Simulation summary

Q: What does mBEEF give for rhombohedral hafnium gallium carbide (Hf2GaC) (R-3m)?
A: The formation enthalpy is -0.82 eV per atom.

Q: What does r2SCAN+D4 give for tetragonal Cs3AgAuCl2Br3 (I4mm)?
A: The formation enthalpy is -1.44 eV per atom.

Q: What does TM give for Sc3Au2Zn3 (P-62m) (remark: doubtful: it includes the strain energy of another functional's geometry)?
A: The formation enthalpy is -0.42 eV per atom.

Q: What does r2SCAN+D3(BJ) give for Zn2HgSe2Te (Cm)?
A: The formation enthalpy is -0.50 eV per atom.

Q: What does DFT (r2SCAN) give for tetragonal Sr-Sn-Bi compound SrSn2Bi (P4/mmm)?
A: The formation enthalpy is -0.40 eV per atom.

Q: What does hybrid DFT (HSE06) give for hexagonal yttrium ruthenium silicide (YRuSi) (P-6m2) (remark: doubtful: it includes the strain energy of another functional's geometry)?
A: The formation enthalpy is -0.72 eV per atom.

Q: What does DFT (r2SCAN) give for orthorhombic ordered Cd0.5Zn0.5Te (Pmm2)?
A: The formation enthalpy is -0.55 eV per atom.

Q: What does PET-MAD-S 1.6 (machine-learned potential) give for tetragonal copper thallium telluride (CuTlTe2) (I-42d)?
A: The formation enthalpy is -0.20 eV per atom.
In the lab, CuTlTe2 (phase not stated) shows a formation enthalpy of -72.6 kJ/mol (298 K, EMF).

Q: What does PET-OMat-S (machine-learned potential) give for monoclinic lanthanum scandium indium telluride (La2ScIn3Te6) (Cm)?
A: The formation enthalpy is -0.98 eV per atom.

Task: estimate the DFT (LDA) result for monoclinic MgBiSbF8 (Cm).
Answer: formation enthalpy -2.73 eV per atom

Task: estimate the DFT (r2SCAN) result for tetragonal ordered Cd0.4Hg0.6Te (I-4m2).
Answer: formation enthalpy -0.34 eV per atom

Q: What does hybrid DFT (HSE06) give for orthorhombic hafnium aluminum nitride (Hf2AlN3) (Immm)?
A: The formation enthalpy is -1.43 eV per atom.